Compound, Symmetry, Functional, Result
ScRhAuZn, I-4m2, DFT-r2SCAN, absorptive part of the interband relative permittivity at 0.5 eV 8.4; absorptive part of the interband relative permittivity at 0.75 eV 15; absorptive part of the interband relative permittivity at 1 eV 27; absorptive part of the interband relative permittivity at 1.25 eV 33; absorptive part of the interband relative permittivity at 1.5 eV 28; absorptive part of the interband relative permittivity at 2 eV 18
La2Ir3PtAs4, P-4m2, DFT-r2SCAN, volume 19 Å³/atom
LiAlS2, Pna21, DFT-r2SCAN, m*_DOS (electrons) 3.7 m_0; conduction band effective density of states N_c at 300 K 1.8e+20 cm^-3; energy separation to the next conduction band 0.00 eV; hole effective mass m_h* 2.5 m_0; density-of-states mass m_d* for holes 4.1 m_0; effective valence band density of states (300 K) 2.1e+20 cm^-3
MgCoMn3O8, C2/m, r2SCAN+U, effective electron mass at 7° to the [10−1] direction 0.74 m_0; electron effective mass along b 1.6 m_0; electron m* at 27° relative to the a–b plane normal 2.9 m_0
Mg8In, I4/mmm, DFT-r2SCAN, CIE L* 96; a* 0.00; b* (CIELAB color) 0.00; chroma in the CIE L*a*b* colour space 0.00
SrLa2Zn9, R-3m, DFT-r2SCAN, volume 20 Å³/atom
BiSbSe3, Pnma, r2SCAN+rVV10, average Bader charge of Bi 1.13 e; average Bader charge of Sb 1.01 e; average Bader charge of Se -0.72 e
CsLaP4O12, P21, DFT-r2SCAN, calculated direct gap E_g^dir 6.07 eV
Pt2NiIn, I4/mmm, DFT-r2SCAN, net magnetic moment μ 0.2 μB/atom
C14H32N2O8P2, P-1, r2SCAN+rVV10, heat of formation -0.3 eV per atom
C18H18Cl2F4N2Pd, P-1, r2SCAN+rVV10 shifted to the HSE06 gap, absorption threshold for vertical transitions at α = 1 μm⁻¹ 4.19 eV; calculated optical absorption onset relative to E_g 0.30 eV; absorption threshold for vertical transitions at α = 10 μm⁻¹ 4.66 eV; direct-transition absorption coefficient α(589 nm) 0.00 per μm; ideal PCE at 0.5 μm absorber thickness (direct transitions only) 0.0 %
V2RhPd2, I4/mmm, DFT-r2SCAN, absorptive part of the interband relative permittivity at 0.5 eV 89; absorptive part of the interband relative permittivity at 0.75 eV 82; absorptive part of the interband relative permittivity at 1 eV 55; absorptive part of the interband relative permittivity at 1.25 eV 45; absorptive part of the interband relative permittivity at 1.5 eV 40; absorptive part of the interband relative permittivity at 2 eV 34